Pd<sub>5</sub>Ag<sub>7</sub> (C2/m, monoclinic) was studied in WC (remark: doubtful: it includes the strain energy of another functional's geometry), where its formation energy equals -0.03 eV/atom.
Within BEEF-vdW, Fe<sub>8</sub>Ga (I4/mmm, tetragonal) (remark: doubtful: it includes the strain energy of another functional's geometry) is found to have a formation energy of -0.04 eV/atom.